Computed values

r2SCAN+U+rVV10 predicts that Cl6FeMo [Cc] has a D_calc of 3.18 g/cm3 and a decomposition energy (negative if stable) of -4 meV/atom.
DFT (r2SCAN) gives B4Ir4Y [P42/nmc] a D_calc of 13.93 g/cm3, a decomposition energy (negative if stable) of 71 meV/atom, a cohesive energy of 6.93 eV atom⁻¹ and an electronic density of states at the Fermi level N(EF) of 0.37 per eV per atom.
DFT (r2SCAN) gives Li2O2Pb [P21/m] a D_calc of 6.11 g/cm3, a decomposition energy (negative if stable) of 33 meV/atom and a cohesive energy of 3.99 eV atom⁻¹.
DFT (r2SCAN) predicts that AlH3Rb2 [P63mc] has a D_calc of 2.29 g/cm3, a decomposition energy (negative if stable) of 45 meV/atom and a cohesive energy of 2.22 eV atom⁻¹.
DFT-PBE gives FeLa2O6Rh [P21/c] a D_calc of 7.06 g/cm3, a decomposition energy (negative if stable) of -8 meV/atom and a cohesive energy of 6.05 eV atom⁻¹.
DFT (r2SCAN) predicts that NNi2Ta4 [Fd-3m] has a D_calc of 14.80 g/cm3, a decomposition energy (negative if stable) of -72 meV/atom, a cohesive energy of 7.24 eV atom⁻¹ and an electronic density of states at the Fermi level N(EF) of 0.62 per eV per atom.
DFT-PBE predicts that AlBNi [Pnma] has a D_calc of 5.32 g/cm3, a decomposition energy (negative if stable) of 177 meV/atom, a cohesive energy of 5.07 eV atom⁻¹ and an electronic density of states at the Fermi level N(EF) of 0.40 per eV per atom.
r2SCAN+rVV10 predicts that KNbSe2 [P-6m2] has a D_calc of 5.33 g/cm3, a decomposition energy (negative if stable) of 8 meV/atom and a cohesive energy of 4.47 eV atom⁻¹.